Relaxed structures from a DFT study of an O vacancy near the interface of amorphous Y2O3 on amorphous SiO2

They can include metastable forms and reference structures, such as a clean host or a free molecule. Learned potentials proposed many of the starting structures, and made any amorphous part.

A periodic cell (O259Si70Y80, charge +2), relaxed in HSE06:
409
Lattice="11 11 0 -11 11 0 0 0 24.2653" pbc="T T T"
Y -9.803 11.948 0.007
Y 1.2 11.961 0.005
Si 1.236 5.9 0.156
Si 1.227 16.897 0.176
Y -1.942 6.694 0.41
Y -1.961 17.679 0.417
O -0.616 2.277 0.538
O -0.222 5.285 0.52
Y -3.711 9.642 0.483
Y 7.285 9.632 0.5
O -0.613 13.287 0.541
O -0.234 16.286 0.53
Si -6.741 11.88 0.624
Si 4.254 11.877 0.645
O 1.279 7.438 0.697
O -4.046 7.548 0.657
O 6.939 7.539 0.68
O 1.279 18.436 0.711
O 2.393 5.182 1.036
O -2.296 11.264 1.017
O 8.695 11.26 1.017
Y 5.11 6.656 1.147
O 5.633 11.222 1.112
O -5.341 11.256 1.067
O 2.375 16.175 1.059
Y -5.87 6.676 1.154
O -5.49 15.552 1.217
O 5.521 15.57 1.215
O -1.864 19.565 1.45
O -1.86 8.576 1.452
O -7.175 8.36 1.712
O 3.829 8.359 1.696
O -7.732 12.57 1.741
O 3.266 12.586 1.749
O -3.076 14.047 1.688
O 7.928 14.056 1.686
O -10.236 11.079 1.909
O 0.767 11.096 1.909
Y -7.264 14.727 2.069
Y 3.749 14.74 2.066
Y -0.954 3.947 2.242
O -2.385 5.813 2.309
Y -0.953 14.945 2.258
O -2.389 16.805 2.325
O -4.16 9.643 2.632
Y 7.117 12.091 2.644
O 6.87 9.648 2.656
Y -3.882 12.073 2.651
Y 2.069 7.07 2.813
Y -0.866 9.985 2.771
Y 2.075 18.064 2.821
Y -0.873 20.978 2.774
Y -3.356 7.714 3.117
Y 7.633 7.699 3.126
O -5.47 13.658 3.105
O 5.539 13.68 3.105
Y -4.08 4.422 3.191
Y -4.094 15.404 3.186
O -5.117 6.441 3.281
O 5.876 6.424 3.278
Y -9.157 12.072 3.465
Y 1.85 12.083 3.468
O 0.441 2.847 3.551
O 3.303 5.176 3.644
Y -6.223 9.423 3.644
Y 4.78 9.431 3.599
O 0.442 13.847 3.57
O 0.732 8.635 3.731
O 3.308 16.174 3.654
O 0.721 19.62 3.738
O 0.519 5.766 3.811
O 0.518 16.747 3.806
O -2.139 11.503 3.963
O 8.857 11.513 3.953
O -2.222 3.815 4.356
O -1.976 8.748 4.44
O -7.72 10.739 4.449
O 3.294 10.741 4.398
O -2.226 14.798 4.357
O -1.978 19.742 4.445
O -7.645 7.917 4.481
O 3.371 7.919 4.459
O -4.966 11.352 4.49
O 6.031 11.373 4.484
O -8.084 13.526 4.892
O 2.925 13.53 4.91
Y 1.66 4.342 5.012
Y -0.549 7.225 4.981
Y 1.664 15.342 5.027
Y -0.561 18.2 4.965
Y -1.06 2.055 5.091
Y 4.561 6.183 5.148
Y -1.041 13.035 5.103
O -4.721 8.377 5.247
O 6.281 8.374 5.232
Y -5.959 13.164 5.166
Y 5.061 13.193 5.17
Y 4.567 17.182 5.15
Y 7.569 10.223 5.333
O -10.363 11.363 5.285
O 0.66 11.37 5.316
Y -9.068 9.353 5.434
Y 1.971 9.365 5.416
Y -3.425 10.216 5.369
O -5.007 15.283 5.375
O 6 15.309 5.38
O -1.826 6.259 6.42
O -1.837 17.23 6.406
O 0.468 3.015 6.522
Y -3.058 4.468 6.498
O 2.927 5.473 6.503
Y -3.054 15.422 6.458
O 2.941 16.468 6.512
O 0.677 7.939 6.647
O -2.704 13.165 6.618
O 8.264 13.182 6.615
O 0.468 14.014 6.554
Y -8.93 12.421 6.741
O 0.649 18.877 6.656
Y 2.102 12.451 6.761
O -6.726 12.473 7.181
O 4.314 12.497 7.185
Y 6.359 7.987 7.438
O -6.851 8.209 7.404
O 4.17 8.188 7.4
O -4.358 10.43 7.449
Y -4.664 7.981 7.465
O 2.178 10.387 7.526
O 6.714 10.402 7.454
O -8.905 10.368 7.561
O -4.367 16.86 7.918
O -4.346 5.868 7.962
Y 2.328 7.011 7.96
Y 2.338 18.008 7.956
Y 0.075 9.924 8.299
Y -1.045 6.724 8.391
O -2.001 8.88 8.404
Y -6.692 10.275 8.389
Y 4.319 10.261 8.391
Y -3.341 12.17 8.389
Y 7.655 12.191 8.382
Y -1.021 17.658 8.354
Y 0.033 20.911 8.401
O -2.022 19.746 8.515
Y -0.102 3.272 8.585
O -1.946 4.493 8.606
Y -0.127 14.227 8.624
O -1.968 15.474 8.601
O 0.831 5.319 8.726
O 0.827 16.298 8.73
Y -6.763 13.842 8.842
O -1.095 1.163 8.893
O -1.084 12.112 8.916
Y 4.298 13.851 8.858
O 2.07 2.171 8.954
O 2.101 13.212 8.987
O 0.594 8.091 9.197
O 0.593 19.065 9.228
O -4.526 13.872 9.365
O 6.512 13.878 9.392
O -5.139 8.734 9.525
O 5.867 8.694 9.518
Y -3.821 15.951 9.729
Y -3.746 4.951 9.821
O -6.451 12.043 9.921
O 4.621 12.033 9.915
O 2.768 6.944 10.284
Y -3.165 9.09 10.281
Y 7.773 9.093 10.305
O 3.25 9.686 10.329
O 0.727 10.603 10.341
O 2.827 17.944 10.26
O -2.399 6.866 10.352
O -7.789 9.71 10.35
O -10.442 10.562 10.489
O 7.84 11.22 10.515
O -3.252 11.268 10.474
O 3.65 15.11 10.642
O -2.387 17.625 10.555
O 3.613 4.091 10.651
Y 1.63 5.174 10.688
Y 1.686 16.156 10.661
Y 2.581 11.752 10.837
O 0.103 3.316 10.941
Y -8.484 11.76 10.866
Y -1.048 11.674 11.047
Y 9.92 11.972 11.03
O -0.002 14.472 10.991
O -5.461 5.935 11.116
O 5.52 5.908 11.067
Y 4.557 7.992 11.133
Y 1.329 8.576 11.108
Y 1.436 19.56 11.111
Y -6.378 8.011 11.158
O -0.014 6.486 11.489
Y -4.919 12.526 11.46
Y 6.158 12.597 11.501
O -1.244 9.452 11.605
O 0.152 17.512 11.55
Si -1.599 6.402 11.699
Si -1.339 17.994 11.694
O -1.248 19.735 11.691
Si 4.674 4.698 11.754
Si 4.676 15.724 11.774
O -2.248 4.912 11.891
O 8.279 13.338 12.056
O -5.309 14.543 12.175
O 5.659 14.561 12.219
O 0.836 12.471 12.349
O -2.726 13.149 12.265
O 0.907 1.464 12.438
O 6.425 9.007 12.365
O -4.568 9.062 12.374
Si 0.49 2.997 12.507
Si 0.465 14.01 12.467
O -6.889 11.899 12.554
O 4.113 11.947 12.555
O -7.909 8.38 12.826
O 3.079 8.405 12.801
Si -2.282 3.615 12.912
O 1.62 4.104 12.919
O 3.723 5.419 12.942
O 1.596 15.08 12.945
O 3.674 16.427 12.932
O -2.049 7.352 12.953
Si -1.452 8.86 13.09
Si -2.287 14.153 13.347
O -1.906 18.095 13.255
O -0.782 3.307 13.446
Si -1.468 19.682 13.358
O -0.742 14.267 13.568
O 0.04 8.73 13.726
Si 6.857 9.722 13.741
O 8.52 9.85 13.747
Si 2.394 5.218 13.849
Si -4.105 9.726 13.772
O -2.462 9.88 13.833
O -4.761 11.269 13.841
O 6.237 11.263 13.801
Si 2.368 16.212 13.861
O 1.373 6.476 14.008
Si -6.422 11.469 14.017
Si 4.576 11.5 14.009
O 1.347 17.47 14.045
O 0.005 19.779 13.983
O -3.153 15.16 14.142
O -3.16 4.045 14.166
Si 3.458 8.632 14.338
Si -7.508 8.592 14.362
O 4.124 10.067 14.543
O -6.882 10.045 14.563
Si 0.856 7.807 14.804
O -6.492 7.452 14.922
O 4.466 7.497 14.936
Si 0.897 18.767 14.923
O -4.398 8.903 15.135
O 6.609 8.909 15.119
O -6.905 12.521 15.139
O 4.1 12.537 15.147
O -4.129 6.293 15.208
O -4.18 17.315 15.218
O 2.675 4.745 15.348
O 2.14 8.629 15.274
O 2.202 19.567 15.343
O 2.659 15.75 15.363
Si -3.636 4.795 15.497
Si -3.652 15.856 15.552
Si -5.054 7.524 15.672
Si 5.901 7.561 15.679
O 0.084 4.24 15.963
O 0.075 15.227 15.993
O -0.044 7.569 16.102
O -4.844 14.924 16.057
O 6.122 14.955 16.071
O 0.03 18.451 16.225
O 1.955 2.563 16.437
Si 1.635 4.131 16.429
Si -7.671 12.745 16.547
O 1.971 13.58 16.483
Si 1.633 15.142 16.459
O -2.405 4.805 16.556
Si 3.351 12.76 16.566
O -2.394 15.849 16.561
O -1.607 2.299 16.843
O -1.671 13.334 16.813
Si -1.161 3.847 16.929
Si -1.168 14.862 16.964
O -5.198 7.488 17.299
O 5.79 7.5 17.302
O -8.142 11.401 17.29
O 2.873 11.405 17.286
O -4.145 12.672 17.281
O 6.885 12.697 17.291
O -6.651 13.645 17.417
O 4.373 13.637 17.445
Si -5.098 14 17.355
Si 5.925 14.022 17.359
Si -0.417 7.906 17.64
O -1.919 8.487 17.645
O -1.897 19.494 17.646
Si -0.413 18.873 17.72
O 1.75 4.912 17.845
Si -2.631 12.557 17.882
Si 8.399 12.567 17.894
O 1.714 15.944 17.866
O -6.817 9.351 17.985
O 4.184 9.357 17.996
O -4.201 9.724 18.106
O 6.811 9.715 18.106
O -2.053 11.078 18.091
O 8.952 11.078 18.124
Si -5.412 8.691 18.372
Si 5.588 8.701 18.385
O 0.519 8.963 18.431
O -0.634 4.045 18.456
O -0.311 6.549 18.462
Si -2.653 9.64 18.495
Si 8.356 9.64 18.507
O -0.648 15.031 18.488
O 0.542 19.931 18.474
Si -7.558 10.649 18.581
Si 3.44 10.656 18.586
O -0.379 17.536 18.585
O -4.662 14.845 18.662
O 6.353 14.859 18.675
Si 0.452 5.181 18.81
Si 0.432 16.176 18.863
O -6.527 11.681 19.268
O 4.473 11.674 19.287
O -2.648 13.305 19.316
O 8.373 13.313 19.332
O -8.598 10.155 19.708
O 2.38 10.166 19.692
Si 1.094 9.226 19.928
Si -3.844 14.213 19.917
Si 7.174 14.222 19.92
O -5.393 8.44 19.975
O 5.616 8.443 19.983
Si 1.124 20.21 19.963
O -2.507 9.292 20.077
O 8.499 9.266 20.083
O 0.895 5.238 20.343
O 0.908 16.206 20.383
O 1.382 7.831 20.717
Si -6.012 12.144 20.721
Si 5.01 12.147 20.728
O -4.866 13.279 20.729
O 6.149 13.286 20.731
O 1.413 18.811 20.746
O -3.249 4.391 20.845
O 0.053 10.075 20.838
O -3.259 15.384 20.832
O 0.07 21.055 20.859
O 3.29 6.055 21.028
O 3.302 17.015 21.052
Si 1.711 6.316 21.233
O -2.62 6.916 21.316
O -5.353 10.83 21.349
O 5.685 10.835 21.349
Si 1.728 17.293 21.261
O -2.625 17.898 21.329
Si -5.529 9.217 21.422
Si 5.483 9.227 21.428
Si -2.697 8.519 21.464
Si 8.306 8.501 21.474
O -7.251 12.785 21.522
O 3.774 12.779 21.542
O -5.115 6.089 21.638
O 5.872 6.076 21.617
Si -3.563 5.666 21.778
Si -3.579 16.652 21.777
Si 4.379 5.79 22.194
O -6.803 8.843 22.226
O -4.086 8.904 22.227
O 4.199 8.872 22.223
O 6.918 8.891 22.239
Si 4.4 16.78 22.217
Si -0.308 10.043 22.421
Si -0.309 21.026 22.437
O -6.597 15.18 22.518
O 4.455 15.169 22.547
O -1.557 8.954 22.564
O -1.552 19.932 22.572
O 1.323 6.08 22.776
Si -7.354 13.769 22.806
Si 3.678 13.762 22.824
O 1.327 17.069 22.799
O -0.808 11.469 23.037
O 10.183 11.453 23.041
O -3.208 5.274 23.299
O 0.997 9.786 23.278
O -2.984 12.882 23.326
O 8.009 12.883 23.332
O -3.237 16.257 23.3
O 0.994 20.775 23.299
O 2.221 2.73 23.454
O 4.046 6.622 23.51
O 2.249 13.739 23.465
O 4.045 17.608 23.53
Y -8.136 8.726 23.929
Y 2.862 8.735 23.917
O -6.261 13.178 23.94
O 4.763 13.164 23.963
O -7.722 10.902 24.109
O 3.271 10.909 24.121
Y -4.206 14.407 24.108
Y 6.805 14.432 24.1
Si -1.752 12.345 24.163
Si 9.242 12.338 24.162

A periodic cell (O259Si70Y80, charge +1, net moment 1 μB), relaxed in HSE06:
409
Lattice="11 11 0 -11 11 0 0 0 24.2653" pbc="T T T"
Y -9.802 11.957 0.004
Y 1.19 11.961 0.009
Si 1.227 5.891 0.17
Si 1.232 16.905 0.157
Y -1.956 6.696 0.423
Y -1.964 17.678 0.414
O -0.616 2.281 0.542
O -0.237 5.288 0.529
Y -3.715 9.647 0.489
Y 7.286 9.63 0.508
O -0.621 13.292 0.541
O -0.227 16.295 0.526
Si -6.744 11.895 0.632
Si 4.253 11.886 0.643
O 1.284 7.426 0.716
O 6.942 7.532 0.665
O -4.05 7.552 0.651
O 1.29 18.442 0.692
O -2.301 11.268 1.022
O 8.694 11.262 1.019
O 2.388 16.181 1.034
O 2.369 5.155 1.053
O 5.639 11.237 1.1
O -5.348 11.269 1.083
Y -5.875 6.684 1.156
Y 5.117 6.662 1.163
O -5.497 15.557 1.23
O 5.516 15.579 1.221
O -1.864 8.578 1.465
O -1.864 19.562 1.458
O -7.171 8.371 1.704
O 3.829 8.361 1.714
O -7.743 12.595 1.734
O -3.08 14.048 1.691
O 7.93 14.064 1.695
O 3.269 12.594 1.75
O -10.241 11.084 1.906
O 0.767 11.095 1.912
Y 3.736 3.742 2.114
Y 3.746 14.748 2.077
Y -0.958 3.951 2.258
O -2.39 5.824 2.327
Y -0.958 14.947 2.258
O -2.395 16.799 2.316
O -4.162 9.647 2.628
Y 7.12 12.091 2.648
O 6.86 9.635 2.656
Y -3.876 12.078 2.661
Y 2.072 7.055 2.836
Y -0.861 9.983 2.786
Y 2.073 18.075 2.815
Y -0.87 20.981 2.784
Y -3.357 7.727 3.139
Y 7.644 7.695 3.143
O -5.466 13.66 3.114
O 5.548 13.685 3.1
Y -4.082 4.434 3.204
Y -4.091 15.405 3.205
O 5.881 6.429 3.291
O -5.12 6.46 3.288
Y -9.166 12.088 3.458
Y 1.856 12.086 3.466
O 0.432 2.854 3.561
Y -6.211 9.438 3.641
Y 4.783 9.423 3.617
O 0.449 13.851 3.558
O 3.309 16.194 3.648
O 3.307 5.199 3.673
O 0.726 8.623 3.73
O 0.728 19.627 3.731
O 0.518 5.763 3.84
O 0.522 16.765 3.816
O -2.133 11.504 3.965
O 8.851 11.509 3.96
O -2.22 14.788 4.35
O -2.23 3.816 4.363
O 3.294 10.74 4.395
O -7.711 10.76 4.424
O -7.637 7.934 4.471
O 3.374 7.921 4.479
O -1.974 8.761 4.461
O -4.955 11.354 4.501
O 6.028 11.368 4.477
O -1.968 19.74 4.459
O -8.085 13.541 4.877
O 2.943 13.539 4.886
Y 1.666 4.348 5.045
Y -0.556 7.224 5.002
Y 1.666 15.344 5.021
Y -0.541 18.217 5
Y -1.07 2.058 5.105
Y -1.031 13.036 5.103
Y 4.588 6.213 5.197
Y -5.959 13.165 5.174
Y 5.074 13.2 5.167
Y 4.56 17.203 5.162
O 6.307 8.348 5.254
O -4.71 8.4 5.265
Y 7.554 10.213 5.346
O -10.367 11.361 5.27
O 0.665 11.359 5.304
Y -9.053 9.373 5.416
Y 1.965 9.364 5.41
Y -3.414 10.241 5.404
O -5.002 15.284 5.388
O 5.997 15.322 5.383
O -1.837 6.266 6.444
O -1.783 17.193 6.422
O 0.452 3.009 6.537
Y -3.063 4.467 6.526
O 2.957 5.447 6.534
O 0.502 13.999 6.532
Y -3.045 15.418 6.491
O 2.909 16.509 6.495
O 0.685 7.94 6.647
O -2.7 13.136 6.61
O 8.277 13.189 6.641
Y -8.945 12.419 6.735
O 0.651 18.968 6.672
Y 2.14 12.426 6.751
O -6.752 12.465 7.158
O 4.339 12.506 7.161
O 4.231 8.129 7.426
O -6.833 8.198 7.416
O 6.687 10.402 7.439
Y -4.648 7.976 7.488
Y 6.479 7.958 7.509
O -8.893 10.362 7.54
O 2.214 10.354 7.51
O -4.328 10.465 7.487
O -4.359 5.862 7.969
Y 2.354 7.006 7.973
O -4.271 16.836 7.95
Y 2.317 18.03 7.968
Y 0.094 9.903 8.28
Y 0.046 20.875 8.344
Y -1.037 6.707 8.42
O -1.986 8.899 8.429
Y 4.37 10.197 8.396
Y -6.684 10.287 8.389
Y -3.298 12.195 8.414
Y 7.649 12.157 8.407
Y -1.072 17.614 8.42
O -2.15 19.637 8.506
Y -0.131 3.224 8.624
O -1.951 4.5 8.628
Y -0.066 14.215 8.607
O -1.936 15.404 8.59
O 0.824 5.305 8.719
O 0.842 16.301 8.741
Y 4.319 13.831 8.847
Y -6.803 13.877 8.79
O 2.05 2.173 8.916
O -1.036 12.08 8.894
O 9.877 12.066 8.921
O 2.135 13.17 8.943
O 0.611 8.079 9.195
O 0.533 19.045 9.25
O -4.603 13.848 9.286
O 6.519 13.88 9.383
O -5.11 8.764 9.528
O 5.887 8.66 9.567
Y -3.758 4.945 9.838
Y -3.77 15.821 9.804
O 4.646 12.014 9.903
O -6.467 12.072 9.896
O 2.784 6.946 10.28
Y -3.151 9.144 10.304
O -7.769 9.699 10.331
O 3.282 9.662 10.348
O 0.768 10.59 10.316
O 2.799 17.97 10.259
O -2.426 6.889 10.36
Y 7.806 9.012 10.418
O -10.318 10.579 10.354
O 7.738 11.175 10.495
O 3.579 4.108 10.6
O -3.18 11.377 10.599
O 3.642 15.095 10.62
O -2.372 17.566 10.588
Y 1.609 5.176 10.689
Y 1.704 16.169 10.678
Y 2.636 11.727 10.831
Y -8.492 11.772 10.825
O 0.137 3.386 10.923
O 0.153 14.416 10.918
Y -0.938 11.678 11.022
O 5.54 5.832 11.113
O -5.49 5.943 11.102
Y -6.394 8.037 11.14
Y 1.355 8.566 11.106
Y 9.885 11.702 11.089
Y 1.384 19.59 11.119
Y 4.577 7.944 11.166
Y -4.96 12.617 11.414
O -0.036 6.496 11.474
Y 6.172 12.568 11.503
O -2.892 14.296 11.491
O -1.201 9.462 11.603
O 0.111 17.48 11.608
Si -1.619 6.411 11.699
O -1.262 20.411 11.684
Si 4.594 4.679 11.767
Si 4.666 15.717 11.752
O -2.272 4.916 11.887
Si -1.442 17.387 11.882
O 8.296 13.303 12.037
O 5.664 14.565 12.188
O 0.907 12.434 12.345
O -5.567 14.458 12.32
O 0.825 1.432 12.383
O -4.555 9.061 12.354
Si 0.475 13.959 12.438
Si 0.455 2.981 12.471
O 6.464 8.974 12.453
O -6.902 11.834 12.501
O 4.144 11.928 12.562
O -7.91 8.37 12.818
O 3.074 8.384 12.818
Si -2.219 14.905 12.767
Si -2.294 3.596 12.888
O 1.614 4.042 12.943
O 3.615 5.483 12.881
O 3.624 16.4 12.892
O -2.049 7.37 12.953
O 1.521 15.065 13.007
Si -1.441 8.876 13.086
O -1.951 18.314 13.112
Si -1.415 19.871 13.191
O -0.927 14.095 13.285
O -0.795 3.32 13.43
Si -4.1 9.741 13.747
Si 2.335 5.21 13.838
O 0.034 8.744 13.752
Si 6.892 9.699 13.833
O -2.459 9.903 13.805
O 6.241 11.236 13.85
O -4.757 11.281 13.803
O 0.088 19.775 13.799
O 8.536 9.839 13.932
Si 2.349 16.197 13.864
O 1.288 6.448 14.005
Si -6.423 11.457 13.969
Si 4.588 11.475 14.024
O -3.09 15.417 13.974
O -3.182 4.019 14.145
O 1.338 17.454 14.071
Si -7.501 8.589 14.351
Si 3.448 8.611 14.357
O -6.851 10.033 14.55
O 4.076 10.063 14.561
Si 0.829 7.789 14.814
O -6.485 7.448 14.915
Si 0.885 18.81 14.857
O 4.455 7.482 14.968
O -4.382 8.903 15.107
O -6.938 12.522 15.062
O -4.119 6.289 15.195
O 6.554 8.928 15.216
O 4.119 12.527 15.156
O 2.671 4.776 15.34
O 2.129 8.576 15.292
O 2.705 15.728 15.348
O -4.191 17.328 15.303
O 2.201 19.574 15.322
Si -3.598 15.861 15.449
Si -3.634 4.784 15.476
Si -5.039 7.527 15.652
Si 5.877 7.558 15.742
O -4.732 14.825 15.905
O 0.116 15.188 15.916
O 0.099 4.228 15.964
O -0.07 7.56 16.118
O 6.12 14.962 16.072
O -0.046 18.578 16.135
Si 1.651 4.148 16.432
Si 1.662 15.125 16.428
O 1.996 2.588 16.461
O -2.397 4.787 16.53
Si -7.638 12.751 16.499
O 1.991 13.565 16.488
O -2.348 15.807 16.472
Si 3.37 12.745 16.572
O -1.596 13.287 16.818
O -1.59 2.288 16.854
Si -1.151 3.838 16.922
Si -1.132 14.828 16.891
O -8.115 11.398 17.228
Si -5.013 13.976 17.247
O -5.177 7.502 17.282
O 2.883 11.396 17.297
O -4.082 12.633 17.261
O 6.894 12.705 17.286
O -6.569 13.626 17.332
O 5.748 7.49 17.366
Si 5.932 14.027 17.358
O 4.385 13.627 17.456
Si -0.43 7.904 17.655
O -1.933 8.478 17.666
Si -0.45 18.911 17.663
O -1.955 19.481 17.66
O 1.748 4.935 17.847
O 1.734 15.953 17.82
Si -2.575 12.546 17.881
Si 8.402 12.564 17.896
O -6.814 9.35 17.973
O 4.145 9.336 18.056
O -4.197 9.74 18.113
O 6.77 9.727 18.147
O -2.017 11.065 18.137
O 8.934 11.069 18.125
Si -5.405 8.699 18.359
Si 5.56 8.698 18.433
O 0.509 8.962 18.444
O -0.623 15.046 18.419
O 0.486 19.967 18.446
O -0.633 4.049 18.452
O -0.323 6.553 18.486
Si -2.653 9.64 18.515
Si 8.322 9.64 18.518
Si -7.568 10.654 18.538
O -4.592 14.863 18.538
O -0.352 17.552 18.486
Si 3.42 10.658 18.613
O 6.362 14.863 18.676
Si 0.45 5.187 18.815
Si 0.443 16.195 18.8
O -6.56 11.698 19.236
O 4.465 11.668 19.307
O -2.618 13.324 19.302
O 8.372 13.307 19.337
O -8.627 10.168 19.65
O 2.345 10.195 19.718
Si -3.834 14.246 19.839
Si 1.076 9.228 19.943
Si 7.176 14.223 19.923
Si 1.095 20.23 19.928
O -5.393 8.439 19.963
O 5.607 8.45 20.032
O -2.518 9.281 20.095
O 8.486 9.282 20.097
O 0.897 5.237 20.349
O 0.901 16.239 20.331
O -4.884 13.321 20.629
O 1.377 7.833 20.729
Si -6.005 12.165 20.669
Si 5.002 12.157 20.742
O 6.144 13.293 20.734
O 1.39 18.831 20.711
O -3.245 4.391 20.849
O -3.29 15.423 20.774
O 0.064 21.079 20.848
O 0.026 10.061 20.856
O 3.284 6.064 21.048
O 3.292 17.047 21.039
Si 1.703 6.316 21.246
Si 1.712 17.314 21.232
O -2.629 6.916 21.345
O -5.317 10.854 21.28
O -2.637 17.912 21.338
Si -5.532 9.246 21.395
O 5.667 10.852 21.386
Si -2.714 8.518 21.484
Si 8.305 8.514 21.486
Si 5.484 9.242 21.469
O -7.227 12.785 21.51
O 3.762 12.8 21.54
O -5.124 6.078 21.627
O 5.863 6.097 21.647
Si -3.573 5.66 21.787
Si -3.589 16.657 21.768
Si 4.372 5.794 22.215
O -6.819 8.905 22.194
O -4.109 8.914 22.23
Si 4.385 16.799 22.206
O 4.213 8.873 22.278
O 6.929 8.918 22.266
Si -0.325 10.037 22.44
Si -0.303 21.037 22.429
O -6.592 15.18 22.518
O 4.412 15.192 22.55
O -1.582 8.957 22.592
O -1.537 19.934 22.57
O 1.308 6.077 22.788
Si -7.348 13.765 22.794
Si 3.656 13.777 22.827
O 1.315 17.076 22.773
O -0.817 11.47 23.044
O 10.182 11.458 23.041
O -3.227 5.267 23.309
O 0.982 9.779 23.294
O -2.997 12.883 23.33
O 8.01 12.889 23.337
O -3.227 16.236 23.279
O 1.004 20.79 23.285
O 2.216 2.721 23.417
O 4.025 6.61 23.538
O 2.227 13.738 23.465
O 4.053 17.648 23.513
Y -8.127 8.742 23.918
Y 2.853 8.736 23.948
O -6.26 13.179 23.934
O 4.749 13.178 23.959
O -7.722 10.912 24.12
O 3.264 10.915 24.128
Y -4.214 14.412 24.119
Y 6.8 14.427 24.119
Si -1.763 12.35 24.167
Si 9.242 12.341 24.166
